DFT results

Calculations on the (210) surface of Ca6HfO8 (space group Fm-3m) with r²SCAN yield an E_surf of 1.34 J/m^2. With r²SCAN, we obtain for the (116) Ga5 Ti2 Zr1 surface (space group I4/mmm, No. 139) an E_surf of 1.50 J/m^2. With r²SCAN, we obtain for the (21-31) Bi1 Cu4 P10 surface (space group R3m, No. 160) (remark: perhaps lowered by a distortion) an E_surf of 0.65 J/m^2. Calculations on the (10-14) surface of Ca2GaSbO6 (space group R-3) with r²SCAN yield an E_surf of 1.44 J/m^2.